Calculations on a Zn atom (bonded to 4 O; 3.73 Å from the defect) at an O vacancy (charge 0; the missing O was bonded to 2 Ga and 1 Zn; nearest metals Ga at 2.1 Å, Ga at 2.4 Å, Zn at 2.6 Å, In at 3.6 Å and In at 3.6 Å) in amorphous InGaZnO4 of low density (4.75 g/cm³) with DFT (r2SCAN) (remark: not checked against measurements; a learned potential made the glass; with the core hole its sign may differ) yield an initial-state Zn 1s binding-energy shift (relative to its element's mean in the defect-free film) of 0.35 eV and an initial-state Zn 1s binding-energy shift (relative to the same atom without the defect) of -0.07 eV.

Calculations on a Zn atom (with a share of the trapped electrons; neighbours O at 1.92, 1.98 and 2.05 Å; nearest metal In at 2.58 Å; 2.47 Å from the defect) at interstitial H (charge -1; as a hydroxyl; nearest metals Zn at 2.4 Å, Zn at 2.5 Å, Ga at 2.5 Å, Ga at 2.8 Å and In at 3.2 Å) in a-InGaZnO (In:Ga:Zn = 1:1:4) with DFT (r2SCAN) (remark: not checked against measurements; a learned potential made the glass; it may ionize in a larger cell; metals trap two of the electrons, and in HSE06 such forms are almost never as stable as charge +1; includes a lasting rearrangement of the glass; without the cell's charged background, about 0.2 eV higher per unit of positive charge; with the core hole its sign may differ) yield an initial-state Zn 1s binding-energy shift (relative to its element's mean in the defect-free film) of 0.51 eV and an initial-state Zn 1s binding-energy shift (relative to the same atom without the defect) of 0.34 eV.

With DFT (r2SCAN), we obtain for a Zn atom (bonded to 5 O; to 4 O without the defect; 3.49 Å from the defect) at an O vacancy holding two H (charge +2; as one H on metal and a hydroxyl; the missing O was bonded to 3 In; nearest metals In at 2.1 Å, In at 2.2 Å, In at 2.9 Å, Zn at 3.5 Å and In at 3.6 Å) in amorphous InZnO_x (In/Zn = 1/5) (remark: not checked against measurements; a learned potential made the glass; without the cell's charged background, about 0.2 eV higher per unit of positive charge; with the core hole its sign may differ) an initial-state Zn 1s binding-energy shift (relative to its element's mean in the defect-free film) of -0.08 eV and an initial-state Zn 1s binding-energy shift (relative to the same atom without the defect) of -0.11 eV.

With DFT (r2SCAN), we obtain for a Zn atom (bonded to 4 O; 3.46 Å from the defect) at an O vacancy (charge +2; the missing O was bonded to 2 Ga and 1 Zn; nearest metals Ga at 2.1 Å, Zn at 2.4 Å, Zn at 3.1 Å, Ga at 3.2 Å and Zn at 3.5 Å) in a-InGaZnO (In:Ga:Zn = 1:1:2) (remark: not checked against measurements; a learned potential made the glass; without the cell's charged background, about 0.2 eV higher per unit of positive charge; with the core hole its sign may differ) an initial-state Zn 1s binding-energy shift (relative to its element's mean in the defect-free film) of 0.20 eV and an initial-state Zn 1s binding-energy shift (relative to the same atom without the defect) of -0.04 eV.